zinc blende gallium arsenide, B_Ga-V_Ga complex, charge -1, spin 1, about Cs symmetry, nucleus: As with 1 B at 2.16 Å and 3 Ga at 2.49 Å, 3.56 Å from the atom with the most spin by PBEsol on HSE06 geometries (remark: the isotropic part lacks core polarization; in a test radical the isotropic part was over 25% off the all-electron value) => isotropic hyperfine coupling to arsenic-75 17.1 MHz, axial hyperfine interaction parameter b for ⁷⁵As (where A∥ = a + 2b) 4.90 MHz